Simulation summary

Q: What does r2SCAN+rVV10//rev-vdW-DF2 give for the reaction Si3H8* → SiH3SiH2SiH2* + H* on Si-terminated TaSi2(10-12) precovered with 3.9 N(CH3)2 per nm² (1.53 nm² cell) (remark: the same calculation in rev-vdW-DF2 missed its lab check on clean surfaces' barriers; the surface itself rearranges; the layer rearranges into a higher form than its reference, and a lower one may exist; an adsorbed state may be short-lived)?
A: The reverse barrier height, Eb,rev, from products at infinite separation on the surface is 0.87 eV.

Task: estimate the RPBE//rev-vdW-DF2 result for the reaction Ni(PF3)* → Ni* + PF3* on Ni-terminated δ-Ni2Si(100) (axes b < a < c) precovered with 8.6 SiCl per nm² (surface cell area 1.05 nm²) (remark: the layer rearranges into a lower form than its reference; the layer has a lower arrangement that the search missed; the layer rearranges into a higher form than its reference, and a lower one may exist).
Answer: reverse barrier height, Eb,rev, from products at infinite separation on the surface 1.15 eV

Task: estimate the RPBE//rev-vdW-DF2 result for HCOOH* → HCO* + OH* on Rh(211) precovered with 5.6 Cl atoms/nm² (surface cell area 1.07 nm²) (remark: the barrier may be too high, as the path starts above the reactants' lowest state; the layer rearranges into a higher form than its reference, and a lower one may exist).
Answer: reverse barrier height, Eb,rev, from products at infinite separation on the surface 0.87 eV, transition-state energy relative to the gas-phase reactant 1.64 eV and difference in gas-referenced transition-state energy between the covered and clean surfaces (covered − clean) 1.13 eV

Task: estimate the optB88-vdW//rev-vdW-DF2 result for the reaction H2* → 2 H* on Ru/Si-terminated CsCl-type RuSi(110) precovered with 8.2 Cl per nm² (0.97 nm² cell) (remark: the same calculation in rev-vdW-DF2 missed its lab check on clean surfaces' barriers; the surface itself rearranges; the layer rearranges into a lower form than its reference; the layer has a lower arrangement that the search missed; the search may have missed a lower arrangement of the layer).
Answer: reverse barrier height, Eb,rev, from products at infinite separation on the surface 0.32 eV

Task: estimate the rev-vdW-DF2 result for the surface reaction NiCl₂* + H* → NiCl* + HCl* on an Ni/Si-terminated NiSi(111) slab precovered with 2.6 H adatoms per nm² (surface cell area 1.16 nm²) (remark: this method missed its lab check on clean surfaces' barriers; the layer rearranges into a higher form than its reference, and a lower one may exist; the barrier may be too low, as DFT didn't follow the whole path).
Answer: reverse barrier height, Eb,rev, from products at infinite separation on the surface 0.20 eV

Task: estimate the r2SCAN+rVV10//rev-vdW-DF2 result for the reaction H2* + I* → HI* + H* on Al-terminated Al3Ti(110) precovered with 6.4 I per nm² (surface cell area 1.4 nm²) (remark: the same calculation in rev-vdW-DF2 missed its lab check on clean surfaces' barriers; the layer has a lower arrangement that the search missed; the surface itself rearranges; a reactant or product has no intact minimum).
Answer: reverse barrier height, Eb,rev, from products at infinite separation on the surface 0.98 eV

Q: What does RPBE//rev-vdW-DF2 give for the elementary step Rh(C₂H₄)₂* → Rh(C₂H₄)* + C₂H₄* on RhAl(110) (Al/Rh termination) precovered with 5.9 AlCl per nm² (surface cell area 1.01 nm²) (remark: an adsorbed state may be short-lived; the barrier may be too high, as the path starts above the reactants' lowest state; the layer rearranges into a higher form than its reference, and a lower one may exist; the barrier may be too low, as DFT didn't follow the whole path)?
A: The reverse barrier height, Eb,rev, from products at infinite separation on the surface is 3.05 eV.

Task: estimate the r2SCAN+rVV10//rev-vdW-DF2 result for the dissociation RhCl(CO)* → RhCl* + CO* on the Si-terminated RhSi(011) surface (MnP structure, axis setting b < a < c) precovered with 15.2 Si atoms per nm² (surface cell area 1.58 nm²) (remark: the same calculation in rev-vdW-DF2 missed its lab check on clean surfaces' barriers; the surface itself rearranges; the barrier may be too high, as the path starts above the reactants' lowest state).
Answer: reverse barrier height, Eb,rev, from products at infinite separation on the surface 0.70 eV

Q: What does optB88-vdW//rev-vdW-DF2 give for the elementary step MoCl₅* → MoCl₄* + Cl* on the Si-terminated (110) surface of Mo₃Si at a preadsorbed Si coverage of 8.9 nm⁻² (surface cell area 1.35 nm²) (remark: the same calculation in rev-vdW-DF2 missed its lab check on clean surfaces' barriers; further bonds break past the saddle)?
A: The reverse barrier height, Eb,rev, from products at infinite separation on the surface is 0.70 eV, the transition-state energy relative to the gas-phase reactant is -2.51 eV and the difference in gas-referenced transition-state energy between the covered and clean surfaces (covered − clean) is 0.99 eV.

Task: estimate the RPBE//rev-vdW-DF2 result for the reaction Si2H6* → 2 SiH3* on Ru(10-15) precovered with 2.4 Me-amd per nm² (1.69 nm² cell, Me-amd: N,N'-dimethylacetamidinate) (remark: an adsorbed state may be short-lived; the barrier may be far too high, as the path may not begin at the reactant's lowest pose; only an estimate, as no saddle converged).
Answer: reverse barrier height, Eb,rev, from products at infinite separation on the surface 1.59 eV

Task: estimate the optB88-vdW//rev-vdW-DF2 result for the reaction MoO2* → MoO* + O* on Mo(110) precovered with 7.1 C per nm² (1.12 nm² cell) (remark: the same calculation in rev-vdW-DF2 missed its lab check on clean surfaces' barriers; the surface itself rearranges; the layer rearranges into a higher form than its reference, and a lower one may exist; the layer rearranges into a lower form than its reference; the layer has a lower arrangement that the search missed; the search may have missed a lower arrangement of the layer; may include a further rebuilding of the surface).
Answer: reverse barrier height, Eb,rev, from products at infinite separation on the surface 2.10 eV

Q: What does optB88-vdW//rev-vdW-DF2 give for the splitting of surface-bound Si₃H₈ into adsorbed SiH₃SiH₂SiH₂ and one hydrogen adatom on the silicon-terminated (111) face of NiSi₂ precovered with 15.6 nickel atoms per square nanometer (surface cell area 1.15 nm²) (remark: the same calculation in rev-vdW-DF2 missed its lab check on clean surfaces' barriers; an adsorbate has partly split; an adsorbed state may be short-lived)?
A: The reverse barrier height, Eb,rev, from products at infinite separation on the surface is 0.69 eV.

Q: What does rev-vdW-DF2 give for the surface reaction AlCl₃_ads → AlCl₂_ads + Cl_ads on Ir(111) with 4.8 × 10¹⁴ cm⁻² of preadsorbed AlCl (surface cell area 1.03 nm²) (remark: this method missed its lab check on clean surfaces' barriers)?
A: The reverse barrier height, Eb,rev, from products at infinite separation on the surface is 0.26 eV, the transition-state energy relative to the gas-phase reactant is -1.76 eV and the difference in gas-referenced transition-state energy between the covered and clean surfaces (covered − clean) is -0.01 eV.

Q: What does optB88-vdW//rev-vdW-DF2 give for the reaction Si3H8* → SiH3SiH2* + SiH3* on Si-terminated PtSi(011) (axes b < a < c) precovered with 15.8 Si per nm² (1.58 nm² cell) (remark: the same calculation in rev-vdW-DF2 missed its lab check on clean surfaces' barriers; the surface itself rearranges; the layer rearranges into a lower form than its reference; the search may have missed a lower arrangement of the layer)?
A: The reverse barrier height, Eb,rev, from products at infinite separation on the surface is 2.72 eV.

Task: estimate the RPBE//rev-vdW-DF2 result for the reaction HCN* → CH* + N* on Si-terminated NbSi2(10-12) precovered with 3.9 Si per nm² (1.53 nm² cell) (remark: the surface itself rearranges; an adsorbed state may be short-lived; the search may have missed a lower arrangement of the layer).
Answer: reverse barrier height, Eb,rev, from products at infinite separation on the surface 2.14 eV

Task: estimate the rev-vdW-DF2 result for H elimination from adsorbed SiH₂I₂ to adsorbed SiHI₂ on Si-terminated IrSi(011) (lattice axes b < a < c) carrying 5.1 F/nm² (surface cell area 1.57 nm²) (remark: this method missed its lab check on clean surfaces' barriers; the saddle is mainly another motion than the bond's breaking).
Answer: reverse barrier height, Eb,rev, from products at infinite separation on the surface 1.82 eV

Q: What does RPBE//rev-vdW-DF2 give for the reaction SiH2I2* → SiHI2* + H* on Si-terminated tetragonal WSi2(112) precovered with 12.9 O per nm² (1.24 nm² cell) (remark: the surface itself rearranges; may include a further rebuilding of the surface)?
A: The reverse barrier height, Eb,rev, from products at infinite separation on the surface is 1.53 eV and the transition-state energy relative to the gas-phase reactant is 1.67 eV.